Q: What does r2SCAN+U give for the pyrochlore Mn2Sb2O7(210) surface (remark: perhaps lowered by a distortion)?
A: The specific surface energy is 1.1 J/m2.

Q: What does r2SCAN+rVV10 give for the triclinic NaSn6Ge24MoTe32(001) surface (space group P1)?
A: The specific surface energy is 0.4 J/m2.

Q: What does r²SCAN give for the rhombohedral Al8C3N4(0001) surface (space group R-3m)?
A: The specific surface energy is 1.1 J/m2.

Task: estimate the r²SCAN result for the (100) surface of ScHf6N8 (space group Fm-3m).
Answer: specific surface energy 1.6 J/m2

Q: What does r2SCAN+U give for the orthorhombic Al3VO6(021) surface (space group Pna21) (remark: may be polar)?
A: The specific surface energy is 1.8 J/m2.

Task: estimate the r²SCAN result for the α-ThC2(10-1) surface (space group C2/c).
Answer: specific surface energy 1.0 J/m2

Task: estimate the r²SCAN result for the (100) surface of Sr7Sn23Sb2O32 (space group P1).
Answer: specific surface energy 0.3 J/m2

Q: What does r²SCAN give for the hexagonal Zr3Pt2N2(0001) surface (space group P63/mmc)?
A: The specific surface energy is 1.0 J/m2.

Q: What does r²SCAN give for the hexagonal Ti2Mo3N6(11-20) surface (space group P63/mcm)?
A: The specific surface energy is 2.0 J/m2.

Task: estimate the r²SCAN result for the monoclinic YZrRe2Os2(100) surface (space group C2/m).
Answer: specific surface energy 2.5 J/m2

Task: estimate the r²SCAN result for the monoclinic Zn2As2O7(11-1) surface (space group C2/c).
Answer: specific surface energy 0.6 J/m2

Q: What does r²SCAN give for the hexagonal TaS2(0001) surface (space group P63/mmc)?
A: The specific surface energy is 0.0 J/m2.

Q: What does r²SCAN give for the orthorhombic YInAl2O6(001) surface (space group Pmc21)?
A: The specific surface energy is 1.6 J/m2.

Task: estimate the r2SCAN+rVV10 result for the orthorhombic Cs3RbPtTe(110) surface (space group Pmc21).
Answer: specific surface energy 0.3 J/m2

Task: estimate the r2SCAN+rVV10 result for the trigonal NaAgSc2O4(01-12) surface (space group P-3m1).
Answer: specific surface energy 1.0 J/m2

Task: estimate the r2SCAN+rVV10 result for the triclinic Cs6TlPb5Br18(010) surface (space group P-1) (remark: perhaps lowered by a distortion).
Answer: specific surface energy 0.2 J/m2

Q: What does r2SCAN+D4 give for the rhombohedral Li14Pt3Au2B10C10(0001) surface (space group R-3m)?
A: The specific surface energy is 0.2 J/m2.

Task: estimate the r²SCAN result for the triclinic BaLaMgWO5N(211) surface (space group P1).
Answer: specific surface energy 1.3 J/m2

Task: estimate the r²SCAN result for the orthorhombic BeGeAs2(210) surface (space group Pna21) (remark: may be polar).
Answer: specific surface energy 0.9 J/m2

Q: What does r2SCAN+rVV10 give for the (010) surface of Bi7RuO8(NO3)8 (space group P2)?
A: The specific surface energy is 0.2 J/m2.

Task: estimate the r²SCAN result for the orthorhombic Sc4Hf3ZrFe16(111) surface (space group Cmm2).
Answer: specific surface energy 2.4 J/m2

Q: What does r²SCAN give for the tetragonal CaPd4Al(110) surface (space group P4/mmm)?
A: The specific surface energy is 1.4 J/m2.

Q: What does r2SCAN+U give for the monoclinic Ba4Mn3Th(PO4)8(31-1) surface (space group C2/m) (remark: perhaps lowered by a distortion)?
A: The specific surface energy is 0.7 J/m2.

Q: What does r²SCAN give for the (023) surface of YSc2O4 (space group Cmcm)?
A: The specific surface energy is 1.3 J/m2.

Q: What does r²SCAN give for the tetragonal Sc7Pd40Sn8Si(001) surface (space group I4/mmm)?
A: The specific surface energy is 1.4 J/m2.

Q: What does r2SCAN+rVV10 give for the tetragonal In4TiO4(112) surface (space group I-4)?
A: The specific surface energy is 0.4 J/m2.

Q: What does r²SCAN give for the (110) surface of Na2ReO4 (space group I4/mmm) (remark: perhaps lowered by a distortion)?
A: The specific surface energy is 0.6 J/m2.

Q: What does r²SCAN give for the LuAlO3 perovskite(100) surface?
A: The specific surface energy is 1.8 J/m2.

Task: estimate the r2SCAN+rVV10 result for the trigonal Zr2C(0001) surface (space group P-3m1).
Answer: specific surface energy 1.6 J/m2

Task: estimate the r²SCAN result for the tetragonal Cr2B(001) surface (no spin).
Answer: specific surface energy 3.9 J/m2

Q: What does r²SCAN give for the (01-18) surface of ScZr2N2 (space group R-3m)?
A: The specific surface energy is 1.7 J/m2.

Q: What does r2SCAN+rVV10 give for the monoclinic Cs2GeCl4(310) surface (space group C2/m)?
A: The specific surface energy is 0.2 J/m2.